Q: What does MS2 give for Ti2Nb2C3N (space group I4/mmm) (remark: doubtful: it includes the strain energy of another functional's geometry)?
A: The enthalpy of mixing ΔH_mix from the P4/mmm end members TiNbN2 and TiNbC2 is -39.90 meV atom⁻¹.